DFT results

formula & symmetry & functional & result \\
\hline
TiSnS$_4$ & P-3m1 & PBE+D3(BJ) & lattice constant a 3.530 Å; lattice constant c 11.36 Å; density 3.995 g/cm³; mean distance to the nearest neighbour 2.497 Å; shortest distance from S to its first shell of neighbours 2.449 Å; longest distance from S to its first shell of neighbours 2.546 Å \\
TiVN$_2$ & R-3m & DFT (r2SCAN) & lattice constant a 2.957 Å; lattice constant c 14.39 Å; density 5.800 g/cm³; mean distance to the nearest neighbour 2.083 Å \\
Ba$_2$LaFe$_3$O$_9$ & P-3m1 & DFT-LDA & lattice constant a 5.425 Å; lattice constant c 6.612 Å; density 7.144 g/cm³; mean distance to the nearest neighbour 2.067 Å \\
KYVO$_4$ & Pbcm & PBE+U & lattice constant a 12.57 Å; lattice constant b 5.568 Å; lattice constant c 5.481 Å \\